Relaxed structures from a DFT study of F on N's site next to Mn on Ga's site in GaN (P63mc)

They can include metastable forms and reference structures, such as a clean host or a free molecule. Learned potentials proposed many of the starting structures, and made any amorphous part.

A periodic cell (FGa77MnN77, net moment 4 μB), relaxed in HSE06:
156
Lattice="11.1438 -2.7574 5.1846 -1.592 -8.2721 10.3692 6.3679 -5.5148 -10.3692" pbc="T T T"
N 7.962 -6.435 -8.415
Ga 6.366 -7.357 -7.789
N 6.365 -7.362 -5.839
N 9.565 -7.363 -5.836
N 12.737 -7.347 -5.809
N 4.783 -4.604 -5.835
Ga 6.371 -9.198 -5.195
Ga 7.965 -6.469 -5.228
Ga 4.772 -6.442 -5.199
Ga 11.146 -6.431 -5.188
N 7.963 -6.467 -3.264
N 4.767 -6.435 -3.254
N 6.37 -9.207 -3.25
N 9.553 -9.2 -3.237
N 12.732 -9.193 -3.229
N 15.919 -9.195 -3.231
N 11.149 -6.428 -3.24
N 3.192 -3.679 -3.236
N 6.373 -3.688 -3.244
Ga 8.003 -4.605 -2.921
Ga 4.78 -10.114 -2.595
Ga 7.963 -10.113 -2.594
Ga 11.143 -10.117 -2.591
Ga 14.323 -10.117 -2.601
Ga 6.345 -7.368 -2.605
Ga 9.57 -7.366 -2.578
Ga 12.739 -7.355 -2.594
Ga 15.921 -7.357 -2.602
Ga 4.772 -4.612 -2.59
F 8.541 -4.653 -1.025
N 6.26 -7.402 -0.696
N 9.621 -7.383 -0.665
N 6.371 -12.87 -0.64
N 4.768 -10.133 -0.645
N 7.963 -10.112 -0.642
N 11.156 -10.133 -0.641
N 14.329 -10.123 -0.648
N 3.152 -7.362 -0.646
N 12.763 -7.358 -0.642
N 4.712 -4.608 -0.646
N 11.228 -4.596 -0.646
N 3.18 -1.842 -0.637
Ga 4.778 -11.956 -0.002
Ga 11.153 -11.962 -0.008
Ga 14.326 -11.957 -0.006
Ga 7.965 -11.947 -0.006
Ga 6.357 -9.191 -0.019
Ga 9.566 -9.182 -0.015
Ga 12.738 -9.198 -0.01
Ga 4.754 -6.451 -0.007
Ga 11.154 -6.455 -0.008
Mn 7.889 -6.445 0.041
Ga 14.34 -6.441 -0.004
Ga 3.149 -3.68 0
Ga 1.594 -0.917 -0.001
Ga 6.295 -3.739 0.08
N 9.551 -14.705 1.948
N 11.153 -11.952 1.944
N 14.332 -11.955 1.946
N 3.191 -9.193 1.945
N 6.366 -9.184 1.941
N 9.56 -9.187 1.945
N 12.737 -9.194 1.945
N 1.592 -6.436 1.95
N 9.556 -3.681 1.947
N 4.78 -11.953 1.954
N 7.963 -11.945 1.952
N 4.767 -6.436 1.955
N 11.151 -6.435 1.951
N 3.173 -3.681 1.953
N 6.329 -3.658 2.029
N 7.958 -6.424 2.069
Ga 6.374 -12.868 2.584
Ga 9.561 -12.867 2.57
Ga 12.741 -12.869 2.586
Ga 4.785 -10.106 2.577
Ga 7.963 -10.092 2.566
Ga 11.144 -10.11 2.58
Ga 14.325 -10.114 2.587
Ga 3.184 -7.358 2.589
Ga 12.738 -7.359 2.585
Ga 6.365 -7.347 2.604
Ga 9.551 -7.347 2.596
Ga 1.587 -4.6 2.589
Ga 4.751 -4.609 2.617
Ga 7.938 -4.596 2.602
Ga 11.16 -4.612 2.602
Ga 3.189 -1.844 2.582
Ga 6.36 -1.823 2.614
N 14.329 -15.632 4.547
N 9.573 -12.874 4.52
N 12.741 -12.876 4.539
N 1.631 -10.118 4.54
N 4.789 -10.112 4.536
N 7.965 -10.093 4.521
N 11.138 -10.116 4.537
N 3.187 -7.359 4.547
N 12.715 -7.358 4.539
N 1.595 -4.599 4.541
N 11.144 -4.594 4.548
N 6.381 -12.873 4.554
N 6.356 -7.361 4.564
N 9.556 -7.355 4.557
N 4.771 -4.606 4.564
N 7.96 -4.582 4.561
Ga 4.766 -11.945 5.145
Ga 8.002 -11.928 5.113
Ga 12.738 -14.707 5.186
Ga 11.157 -11.951 5.172
Ga 14.331 -11.952 5.173
Ga 3.207 -9.193 5.187
Ga 6.374 -9.195 5.182
Ga 9.558 -9.188 5.175
Ga 12.724 -9.196 5.178
Ga 1.603 -6.433 5.185
Ga 4.775 -6.442 5.197
Ga 7.956 -6.434 5.167
Ga 11.136 -6.437 5.183
Ga 3.185 -3.684 5.188
Ga 6.364 -3.675 5.186
Ga 9.549 -3.679 5.188
N 12.741 -14.708 7.137
N 8.012 -11.929 7.065
N 11.162 -11.949 7.129
N 3.198 -9.206 7.144
N 6.371 -9.209 7.142
N 9.561 -9.193 7.133
N 1.598 -6.442 7.138
N 4.777 -6.445 7.147
N 7.956 -6.44 7.131
N 11.143 -6.435 7.135
Ga 9.578 -12.87 7.761
Ga 12.752 -12.871 7.769
Ga 1.601 -10.119 7.78
Ga 4.785 -10.127 7.793
Ga 7.973 -10.109 7.753
Ga 11.152 -10.113 7.771
Ga 0.006 -7.355 7.777
Ga 3.188 -7.362 7.78
Ga 6.371 -7.363 7.774
Ga 9.55 -7.351 7.763
N 4.779 -10.16 9.745
N 7.978 -10.106 9.716
N 11.156 -10.111 9.729
N 3.187 -7.367 9.733
N 6.374 -7.383 9.729
N 9.554 -7.351 9.717
Ga 11.213 -11.949 10.371
Ga 8.196 -11.85 10.427
Ga 3.186 -9.206 10.367
Ga 6.361 -9.219 10.375
Ga 9.578 -9.168 10.363
N 11.154 -11.952 12.324
N 6.369 -9.2 12.325
N 9.554 -9.2 12.315
Ga 7.96 -10.102 12.972
